First-principles data

| compound | space group | case | theory | remark | highest phonon wavenumber at q = 0 (without LO–TO splitting) [cm⁻¹] |
|---|---|---|---|---|---|
| ZrWSi | Pnma | - | r²SCAN | without LO-TO splitting | 400 |
| Li3BN2 | P42/mnm | at 10 GPa | HSE | without LO-TO splitting | 1806 |
| VFeF6 | R-3 | +1% equibiaxial strain in (0001) | r²SCAN | without LO-TO splitting | 552 |
| Zr2Ir3Cd2 | R-3m | - | r²SCAN | without LO-TO splitting | 201 |
| Rb2CuBi | Cmcm | - | HSE | without LO-TO splitting | 207 |
| KLiSnS2 | C2/m | at 2 GPa | HSE | without LO-TO splitting | 481 |
| Sr3Sc2O6 | I4/mmm | - | vdW-DF3-opt1 | without LO-TO splitting | 677 |
| Sc4As3S | Cmmm | - | GGA-PBEsol | without LO-TO splitting | 287 |
| Ba2SrCu3O6 | C2/m | - | GGA-PBEsol | without LO-TO splitting | 465 |
| BiTeF | P63mc | - | SOGGA | without LO-TO splitting | 215 |
| Lu3CuO6 | P-1 | - | GGA-PBEsol | without LO-TO splitting | 633 |
| In2SnF4 | I4/mmm | on the lattice of In2PbF4 | rVV10 | without LO-TO splitting | 310 |